Computed values

SbB₅N₆ [P6̄m2]; PBE+D3(BJ); density of states N(E) averaged over approximately EF ± 0.4 eV 0.157 states/eV per atom